Simulation summary

According to r2SCAN, Sr2Pt2O7 in Fd-3m has an abs(m_spin) on Pt (SOC) of 0.02 μB and a net spin magnetisation including spin-orbit coupling of 0.35 μB per formula unit.